{"formula": "boron nitride", "sg": "F-43m", "case": "antiphase domain boundary on (110), after sliding sideways from the ideal structure, with 10×10²⁰ free holes per cm³", "xc": "LDA on r2SCAN geometries", "remark": "not checked against measurements", "fault energy [mJ/m²]": 5598}
{"formula": "gallium arsenide", "sg": "F-43m", "case": "antiphase domain boundary on (110), after sliding sideways from the ideal structure, with 10×10²⁰ free electrons per cm³", "xc": "LDA on r2SCAN geometries", "remark": "not checked against measurements", "fault energy [mJ/m²]": 399}
{"formula": "indium nitride", "sg": "P63mc", "case": "growth-type intrinsic stacking fault (I1) on (0001), under 2% compressive biaxial strain in the plane", "xc": "PBEsol on r2SCAN geometries", "remark": "not checked against measurements", "fault energy [mJ/m²]": 26.4}
{"formula": "AuCu", "sg": "P4/mmm", "case": "antiphase domain boundary on (111), with a shift of 1/2[10-1]", "xc": "LDA on r2SCAN geometries", "remark": "the same calculation in r2SCAN missed its lab check", "fault energy [mJ/m²]": 52.7}
{"formula": "cadmium sulfide", "sg": "P63mc", "case": "I3 stacking fault, also called T2, on the (0001) plane", "xc": "r2SCAN meta-GGA", "remark": "not checked against measurements", "fault energy [mJ/m²]": 12.1, "fault energy before relaxation [mJ/m²]": 12.2}
{"formula": "zinc oxide", "sg": "P63mc", "case": "IDB* configuration of the (10-10) inversion domain boundary, under 2% tensile biaxial strain in the plane", "xc": "LDA on r2SCAN geometries", "remark": "not checked against measurements", "fault energy [mJ/m²]": 145}
{"formula": "zirconium", "sg": "P63/mmc", "case": "(0001) I2 intrinsic stacking fault, under 2% tensile biaxial strain in the plane", "xc": "PBEsol on r2SCAN geometries", "remark": "not checked against measurements", "fault energy [mJ/m²]": 225}
{"formula": "silver", "sg": "Fm-3m", "case": "CTB on (111), under 2% compressive biaxial strain in the plane", "xc": "PBEsol on r2SCAN geometries", "remark": "not checked against measurements", "fault energy [mJ/m²]": 10.3}
{"formula": "indium arsenide", "sg": "F-43m", "case": "antiphase domain boundary on (110), after sliding sideways from the ideal structure, under 2% tensile biaxial strain in the plane", "xc": "PBEsol on r2SCAN geometries", "remark": "not checked against measurements", "fault energy [mJ/m²]": 335}
{"formula": "silicon carbide", "sg": "F-43m", "case": "antiphase domain boundary on (110), after sliding sideways from the ideal structure, with 10×10²⁰ free holes per cm³", "xc": "HSE06 on r2SCAN geometries", "remark": "not checked against measurements; the cell has little or no gap", "fault energy [mJ/m²]": 1861}
{"formula": "gold", "sg": "Fm-3m", "case": "(111) ISF, under 3% tensile strain along the plane's normal, counting the work against that constant stress", "xc": "PBEsol on r2SCAN geometries", "remark": "not checked against measurements", "fault energy [mJ/m²]": 15.9}
{"formula": "BAs", "sg": "F-43m", "case": "coherent twin boundary on (111), a rotation twin, under 2% compressive biaxial strain in the plane", "xc": "PBEsol on r2SCAN geometries", "remark": "not checked against measurements", "fault energy [mJ/m²]": -23.7}
{"formula": "Cu", "sg": "Fm-3m", "case": "coherent twin boundary on (111), under 2% tensile biaxial strain in the plane", "xc": "PBEsol on r2SCAN geometries", "remark": "not checked against measurements", "fault energy [mJ/m²]": 26.6}
{"formula": "GaN", "sg": "P63mc", "case": "I1 stacking fault on (0001), with 2×10²⁰ free electrons per cm³", "xc": "HSE06 on r2SCAN geometries", "remark": "not checked against measurements", "fault energy [mJ/m²]": 32.3}
{"formula": "CuZn", "sg": "Pm-3m", "case": "antiphase domain boundary on (110), with a shift of 1/2[1-11]", "xc": "LDA on r2SCAN geometries", "remark": "the same calculation in r2SCAN missed its lab check", "fault energy [mJ/m²]": 101}
{"formula": "palladium", "sg": "Fm-3m", "case": "(111) ESF", "xc": "RPBE on r2SCAN geometries", "remark": "not checked against measurements", "fault energy [mJ/m²]": 126}
{"formula": "C", "sg": "Fd-3m", "case": "coherent twin boundary on (111), under 2% tensile biaxial strain in the plane", "xc": "LDA on r2SCAN geometries", "remark": "not checked against measurements", "fault energy [mJ/m²]": 169}
{"formula": "scandium", "sg": "P63/mmc", "case": "growth-type intrinsic stacking fault (I1) on (0001)", "xc": "r2SCAN meta-GGA", "remark": "not checked against measurements", "fault energy [mJ/m²]": 90.8, "fault energy before relaxation [mJ/m²]": 94.7}
{"formula": "magnesium", "sg": "P63/mmc", "case": "cubic stacking band of 4 layers on (0001), both faces together", "xc": "RPBE on r2SCAN geometries", "remark": "not checked against measurements", "fault energy [mJ/m²]": 74.0}
{"formula": "AuCu3", "sg": "Pm-3m", "case": "intrinsic superlattice stacking fault (S-ISF) on (111), with a shift of 1/3[-1-12]", "xc": "LDA on r2SCAN geometries", "remark": "the same calculation in r2SCAN missed its lab check", "fault energy [mJ/m²]": 75.4}
{"formula": "CuPd", "sg": "Pm-3m", "case": "antiphase domain boundary on (112), with a shift of 1/2[11-1]", "xc": "r2SCAN meta-GGA", "remark": "this method missed its lab check", "fault energy [mJ/m²]": 203}
{"formula": "BP", "sg": "F-43m", "case": "inclusion of four hexagonally stacked layers on (111), both faces together", "xc": "r2SCAN meta-GGA", "remark": "not checked against measurements", "fault energy [mJ/m²]": 182, "fault energy before relaxation [mJ/m²]": 210}
{"formula": "aluminum", "sg": "Fm-3m", "case": "CTB on (111), under 3% compressive strain along the plane's normal, counting the work against that constant stress", "xc": "PBEsol on r2SCAN geometries", "remark": "not checked against measurements", "fault energy [mJ/m²]": 67.8}
{"formula": "beryllium oxide", "sg": "P63mc", "case": "(0001) I2 intrinsic stacking fault", "xc": "HSE06 on r2SCAN geometries", "remark": "the same calculation in r2SCAN missed its lab check", "fault energy [mJ/m²]": 87.6}
{"formula": "gallium phosphide", "sg": "F-43m", "case": "CTB on (111), a rotation twin, under 3% compressive strain along the plane's normal, counting the work against that constant stress", "xc": "r2SCAN meta-GGA", "remark": "not checked against measurements", "fault energy [mJ/m²]": 32.2}
{"formula": "platinum", "sg": "Fm-3m", "case": "CTB on (111)", "xc": "PBEsol on r2SCAN geometries", "remark": "not checked against measurements", "fault energy [mJ/m²]": 155}
{"formula": "scandium trialuminide", "sg": "Pm-3m", "case": "CTB on (111)", "xc": "PBEsol on r2SCAN geometries", "remark": "not checked against measurements", "fault energy [mJ/m²]": 80.2}
{"formula": "random fcc Ag0.917Zn0.083 alloy with an intrinsic stacking fault on (111)", "case": "without segregation", "xc": "PBEsol on r2SCAN geometries", "remark": "the same calculation in r2SCAN missed its lab check", "fault energy [mJ/m²]": 15.7}
{"formula": "Pt3Ti", "sg": "Pm-3m", "case": "superlattice intrinsic stacking fault on (111), with a shift of 1/3[-1-12]", "xc": "PBEsol on r2SCAN geometries", "remark": "the same calculation in r2SCAN missed its lab check", "fault energy [mJ/m²]": -55.1}
{"formula": "gallium antimonide", "sg": "F-43m", "case": "three-layer twin on (111), both faces together", "xc": "LDA on r2SCAN geometries", "remark": "not checked against measurements", "fault energy [mJ/m²]": 43.5}
{"formula": "Ir", "sg": "Fm-3m", "case": "coherent twin boundary on (111), under 3% tensile strain along the plane's normal, counting the work against that constant stress", "xc": "LDA on r2SCAN geometries", "remark": "not checked against measurements", "fault energy [mJ/m²]": 171}
{"formula": "germanium", "sg": "Fd-3m", "case": "CTB on (111)", "xc": "r2SCAN with an RPA correction", "remark": "not checked against measurements", "fault energy [mJ/m²]": 29.4}